## intermetallic TaNb2Ru9 in P-3m1
PBE results
calculated band gap: 0.0 eV

## ordered WSe0.25Te1.75 in Cm, iodine replacing tellurium (I_Te) (site 6 of 7), substituted fraction x = 1/14
rVV10 results
calculated energy gap between occupied and unoccupied states: 0.000 eV